Calculated properties

When the reaction [C6H5N]H* + NiCp2 → [C6H5N]Ni(C5H5)* + CpH (NiCp2 = bis(cyclopentadienyl)nickel) at a full inhibitor layer of aniline (bound by aniline → C6H6N* + ½ H2; 1.9 per nm²), less one molecule per cell, on bare ruthenium(0001) (10 Pa gas pressure, 1.57 nm² cell) is calculated with transition-state theory on r2SCAN+rVV10 (remark: not checked against measurements; a higher saddle may lie on the way; a spectator ligand has slipped on or left its metal; with estimated vibrations), the log10 of the net rate per site in s⁻¹, ignoring competing reactions (150 °C) is -17.2, the log10 of the net rate per site in s⁻¹, ignoring competing reactions (250 °C) is -11.4 and the log10 of the net rate per site in s⁻¹, ignoring competing reactions (350 °C) is -7.5.